CaMg2Au3 (space group P4/mmm) | HSE06 hybrid DFT | density of states within about 0.4 eV of the Fermi level: 0.317 states/eV per atom | shear modulus (Hill average): 35.25 GPa | Young's modulus (Hill average): 90.72 GPa | elastic constant C11: 101.2 GPa | elastic constant C12: 49.17 GPa | elastic constant C13: 53.40 GPa
Zr4AsSe2S3 (space group C2/m) | optB86b-vdW (remark: doubtful: it includes the strain energy of another functional's geometry) | energy of mixing from Zr4AsSe5 and Zr4AsS5 in the C2/m structure: -13.93 meV/atom
CrNi5 (space group P-62m) | r2SCAN meta-GGA (remark: doubtful) | shear modulus (Hill average): 87.94 GPa | Young's modulus (Hill average): 230.3 GPa | elastic constant C11: 332.4 GPa | elastic constant C12: 154.8 GPa | elastic constant C13: 112.2 GPa | elastic constant C33: 391.7 GPa
Pt3NiAl5(11-20) surface (space group P3m1), d_slab = 6.2 Å | DFT (PBEsol) | surface energy: 1.50 J/m2